First-principles data

An atomically thin sheet of HfPtS₆Sn was studied in r²SCAN, where its lattice parameter a equals 6.233 Å and its geometric thickness (center to center of the outermost atoms) equals 2.823 Å.
Fe₂Ir₉Ni in #123 was studied in r²SCAN, where its lattice parameter a equals 3.759 Å and its unit cell dimension c equals 11.31 Å.
Within r²SCAN, a niobium-for-hafnium substitution (Nb_Hf) in AsHf₂Ni₉ in #123 (1 out of 8) is found to have a lattice parameter a of 3.654 Å, a unit cell dimension c of 10.86 Å, an average of the 12 shortest interatomic distances from the doping site of 2.563 Å and a volume change per atom of -0.310 %.
AlB2-type molybdenum diboride was studied in r²SCAN, where its lattice parameter a equals 3.019 Å and its unit cell dimension c equals 3.320 Å. In experiments on MoB2 (P6/mmm), a = 3.05, c = 3.113 Å (AlB2 type, high-temperature form).
InNSc₂Y in #10 was studied in r²SCAN, where its lattice parameter a equals 4.503 Å, its lattice parameter b equals 4.503 Å and its unit cell dimension c equals 4.749 Å.
Within r²SCAN, a cadmium-for-manganese substitution (Cd_Mn) in L12 GeMn₃ in #221 (1 out of 24) is found to have a lattice parameter a of 3.802 Å, an average of the 12 shortest interatomic distances from the doping site of 2.765 Å and a volume change per atom of 1.353 %.
Within r²SCAN, a cobalt-for-nickel substitution (Co_Ni) (site 1 of 4) in InNi₂Sn in #25 (1 out of 12) is found to have a lattice parameter a of 4.370 Å, a lattice parameter b of 5.168 Å, a unit cell dimension c of 9.012 Å, an average of the 10 shortest interatomic distances from the doping site of 2.611 Å and a volume change per atom of -0.137 %.
A zirconium-for-scandium substitution (Zr_Sc) in Pt₃RhSc₃ in #148 (8.33% Zr substitution) was studied in r²SCAN, where its lattice parameter a equals 12.24 Å, its unit cell dimension c equals 5.553 Å, its average of the 8 shortest interatomic distances from the doping site equals 2.783 Å and its volume change per atom equals 0.501 %.
Within HSE06, a nitrogen-for-oxygen substitution (N_O) (site 1 of 3) in AlHfNbO₆ in #102 (4.17% N substitution) is found to have a lattice parameter a of 4.661 Å, a unit cell dimension c of 9.135 Å, an average of the 3 shortest interatomic distances from the doping site of 2.074 Å and a volume change per atom of 0.426 %.
Cl substituting for Br (site 1 of 2) in KTlPb2Br6 in R3 (1 in 18) was studied in HSE06, where its lattice parameter a equals 8.098 Å, its unit cell dimension c equals 20.62 Å, its average of the 4 shortest interatomic distances from the doping site equals 3.103 Å and its volume change per atom equals -0.729 %.
A tin-for-antimony substitution (Sn_Sb) in AuInNi₂Sb in #156 (1 out of 6) was studied in r²SCAN, where its lattice parameter a equals 4.255 Å, its unit cell dimension c equals 5.409 Å, its average of the 6 shortest interatomic distances from the doping site equals 2.576 Å and its volume change per atom equals -0.140 %.
A chlorine-for-selenium substitution (Cl_Se) in Bi₃S₃Se in #11 (1 out of 4) was studied in PBEsol, where its lattice parameter a equals 9.087 Å, its lattice parameter b equals 3.828 Å, its unit cell dimension c equals 11.27 Å, its average of the 6 shortest interatomic distances from the doping site equals 3.112 Å and its volume change per atom equals -0.173 %.
Within r²SCAN, a silver-for-indium substitution (Ag_In) in In₂LaMgZn in #119 (1 out of 10) is found to have a lattice parameter a of 4.526 Å, a unit cell dimension c of 11.98 Å, an average of the 5 shortest interatomic distances from the doping site of 2.667 Å and a volume change per atom of -0.873 %.
A gallium-for-iridium substitution (Ga_Ir) in A15 IrMo₃ (1 out of 8) was studied in r²SCAN, where its lattice parameter a equals 4.964 Å, its average of the 12 shortest interatomic distances from the doping site equals 2.750 Å and its volume change per atom equals -0.229 %.
Within r²SCAN, a zinc-for-mercury substitution (Zn_Hg) in stannite-type Cu₂HgSnTe₄ (1 out of 4) is found to have a lattice parameter a of 6.229 Å, a unit cell dimension c of 12.33 Å, an average of the 4 shortest interatomic distances from the doping site of 2.691 Å and a volume change per atom of -1.302 %.
A mercury-for-gallium substitution (Hg_Ga) in CdGaNO in #29 (1 out of 8) was studied in r²SCAN, where its lattice parameter a equals 5.825 Å, its lattice parameter b equals 6.956 Å, its unit cell dimension c equals 5.462 Å, its average of the 4 shortest interatomic distances from the doping site equals 2.242 Å and its volume change per atom equals 3.075 %.
An oxygen-for-nitrogen substitution (O_N) (next to 4 In and 2 Sc) in In₃N₈Sc₄Y in #10 (1 out of 16) was studied in r²SCAN, where its lattice parameter a equals 7.943 Å, its lattice parameter b equals 3.275 Å, its unit cell dimension c equals 8.029 Å, its average of the 6 shortest interatomic distances from the doping site equals 2.359 Å and its volume change per atom equals -0.065 %.
Within r²SCAN, an arsenic-for-selenium substitution (As_Se) (next to 4 Mg) in HgMg₂Se₅Zn₂ in #119 (1 out of 25) is found to have a lattice parameter a of 4.134 Å, a unit cell dimension c of 29.78 Å, an average of the 4 shortest interatomic distances from the doping site of 2.563 Å and a volume change per atom of 0.162 %.
Within r²SCAN+D3(BJ), InBi2Te4 in R-3m is found to have a lattice parameter a of 4.374 Å, a unit cell dimension c of 42.06 Å, a crystal density of 7.457 g/cm3, an average nearest-neighbor distance of 3.072 Å and an avg. interlayer spacing of 14.02 Å.
Within r²SCAN, MnPPd in #157 is found to have a lattice parameter a of 6.153 Å and a unit cell dimension c of 3.723 Å.
CaIrO3-type magnesium metagermanate was studied in HSE06, where its lattice parameter a equals 2.805 Å, its lattice parameter b equals 9.333 Å, its unit cell dimension c equals 6.920 Å, its crystal density equals 5.314 g/cm3, its average nearest-neighbor distance equals 1.925 Å and its avg. distance from Ge to its 6 NNs equals 1.900 Å. In the lab, MgGeO3 (ilmenite, R-3) shows a density of 4.97 g/cm³.
A lanthanum-for-calcium substitution (La_Ca) in Ca₂H₆Ru in #225 (1 out of 8) was studied in r²SCAN, where its lattice parameter a equals 7.237 Å, its average of the 12 shortest interatomic distances from the doping site equals 2.584 Å and its volume change per atom equals 2.184 %.
Ca2Ru3CoGe4 in P-4m2 was studied in r²SCAN, where its lattice parameter a equals 4.162 Å and its unit cell dimension c equals 10.14 Å.
Within r²SCAN+D3(BJ), Ga2SeS in R3m is found to have a lattice parameter a of 3.667 Å, a unit cell dimension c of 23.63 Å, a crystal density of 4.534 g/cm3, an average nearest-neighbor distance of 2.392 Å and an avg. interlayer spacing of 7.878 Å.